Computed values

When the elementary step CH₃C(O)CHC(O)CH₂O* + O* → CH₃C(O)CHC(O)CHO* + OH* on Cu(111) is calculated with harmonic transition-state theory on optB88-vdW//rev-vdW-DF2 (remark: the same calculation in rev-vdW-DF2 missed its lab check on barriers), the 200 °C forward rate constant per site at unit coverages, log10(k/s⁻¹) is 6.2, the 300 °C forward rate constant per site at unit coverages, log10(k/s⁻¹) is 7.4, the 400 °C forward rate constant per site at unit coverages, log10(k/s⁻¹) is 8.2 and the log10(k_rev/s⁻¹) at 300 °C, per site at unit coverages is 5.8.
We ran harmonic transition-state theory on rev-vdW-DF2 on the bond scission of adsorbed CH₃O that gives CH₃* and O* on ruthenium (10-15) (remark: this method missed its lab check on barriers) and found that its log10 k_f(200 °C) in s⁻¹ is -1.1, its log10 k_f(300 °C) in s⁻¹ is 1.4, its log10 k_f(400 °C) in s⁻¹ is 3.2 and its log10(k_rev/s⁻¹) at 300 °C, per site at unit coverages is -7.3.
We ran harmonic transition-state theory on RPBE//rev-vdW-DF2 on ring opening of adsorbed cyclo[CCH(O)CH₂CH₂CCHCH₂CH] to CCHCH₂CHCCH₂CH₂CHO* on Ir(111) and found that its log10 k_f(200 °C) in s⁻¹ is 4.9, its log10 k_f(300 °C) in s⁻¹ is 6.5, its log10 k_f(400 °C) in s⁻¹ is 7.6 and its 300 °C reverse rate constant, log10(k/s⁻¹) is 5.3.
When the bond scission of adsorbed BH₂OH that gives BHOH* and H* on molybdenum (321) is calculated with harmonic transition-state theory on r2SCAN+rVV10//rev-vdW-DF2 (remark: the same calculation in rev-vdW-DF2 missed its lab check on barriers), the log10 k_f(200 °C) in s⁻¹ is 12.2, the log10 k_f(300 °C) in s⁻¹ is 12.4, the log10 k_f(400 °C) in s⁻¹ is 12.6, the log10(k_rev/s⁻¹) at 300 °C, per site at unit coverages is 5.7 and the log₁₀ of the surface reaction probability per collision from the gas phase at 300 °C is 0.0.